Q: What does r²SCAN+U give for DyNiPtO4 (P-1)?
A: The density is 9.36 g/cm³, the energy above competing phases is 96 meV/atom and the states at Fermi level is 0.13 per eV per atom.

Q: What does DFT-r2SCAN give for BaY3InSi2 (Pmmn)?
A: The largest atomic moment is 0.17 μB, the magnetisation is 0.00 T, the size of the spin polarisation at Fermi level is 0.00 % and the lead of parallel spins over the best other order is -16 meV per magnetic atom.

Task: estimate the r²SCAN+rVV10 result for CaY2S4 (P2/m).
Answer: bulk modulus 54 GPa

Task: estimate the r²SCAN+rVV10 result for Ni2TeS2 (P-1).
Answer: volume 17.3 Å³/atom

Q: What does DFT-r2SCAN give for Mn6TeO12 (R-3)?
A: The bulk modulus is 181 GPa.

Task: estimate the r²SCAN+rVV10 result for BiRuO5 (P21).
Answer: density 7.20 g/cm³, energy above competing phases 127 meV/atom and cohesive energy 4.31 eV/atom

Q: What does DFT-r2SCAN give for Rh2GaB (P-3m1)?
A: The shear modulus is 24.1 GPa and the Young's modulus is 69.3 GPa.

Task: estimate the r²SCAN+rVV10 result for Ge2S3F2 (C2221).
Answer: energy of formation -1.16 eV/atom

Task: estimate the r²SCAN+rVV10 result for NiHfS3 (R3c).
Answer: largest atomic moment 1.33 μB, magnetisation 0.00 T and lead of parallel spins over the best other order -92 meV per magnetic atom

Task: estimate the r²SCAN+rVV10 result for Cu2CSe3 (P1).
Answer: calculated band gap 0.00 eV

Task: estimate the r²SCAN+rVV10 result for AlZr2Se6 (Pm).
Answer: density 4.94 g/cm³, energy above competing phases 29 meV/atom, cohesive energy 4.85 eV/atom and states at Fermi level 0.03 per eV per atom

Q: What does DFT-r2SCAN give for Ga2AlB3 (C2/m)?
A: The net moment is 0.00 μB/atom.